formula  method  remark  insulator density [g/cm³]  insulator's optical permittivity
a-MgO in contact with Ge  r2SCAN  a learned potential made the glass; this method failed its lab check  2.906  2.899
amorphous Ta0.6P0.4O2.5 on GaN  r2SCAN  a learned potential made the glass  4.728  3.020
amorphous Sn0.6Si0.4O2 on GaN  r2SCAN  a learned potential made the glass  4.231  2.937
a-Zr₀.₆Nd₀.₄O₁.₈ in contact with GaN  r2SCAN  a learned potential made the glass  5.872  4.274
a-Lu₀.₆Sc₀.₄O₁.₅ in contact with 4H-SiC  r2SCAN  a learned potential made the glass  7.138  3.816
a-Si₀.₆Hf₀.₄O₂ in contact with Ge  r2SCAN  a learned potential made the glass; this method failed its lab check  4.301  2.578
a-Ta₀.₇In₀.₃O₂.₂ in contact with 4H-SiC  r2SCAN  a learned potential made the glass  6.714  3.794
a-Ga₀.₉La₀.₁O₁.₂₉N₀.₁₄ in contact with 4H-SiC  r2SCAN  a learned potential made the glass  5.159  3.618
amorphous Pr0.9Sc0.1O1.5 on GaN  r2SCAN  a learned potential made the glass  5.990  4.099
a-Ta₀.₉Zr₀.₁O₂.₄₅ in contact with GaP  r2SCAN  a learned potential made the glass; this method failed its lab check  6.536  3.876
a-MgO in contact with InSb  r2SCAN  a learned potential made the glass; this method failed its lab check  2.906  2.899
a-Mg₀.₆P₀.₄O₁.₆ in contact with monolayer WS₂  r2SCAN  a learned potential made the glass; this method failed its lab check  2.549  2.292